Simulation summary

Compound & Method & Highest Γ phonon frequency (with NAC) [cm-1] \\
\hline
alpha-potassium lutetium double tungstate & revPBE+D3 & 916 \\